Q: What does HSE06+D3(BJ) give for an O vacancy with added 2 H near the interface of amorphous Al2O3 on monolayer WSe2 (1.7 Å into the amorphous Al2O3 from interface 1) (remark: one site in one model; not checked against measurements)?
A: The binding energy (positive if bound) relative to 2 separate atoms of interstitial H 4.8 Å into the amorphous Al2O3 (Fermi level at mid-gap of monolayer WSe2) is 0.62 eV and the binding energy (positive if bound) relative to 2 separate atoms of interstitial H 4.8 Å into the amorphous Al2O3 (Fermi level at the CBM of monolayer WSe2) is 1.60 eV.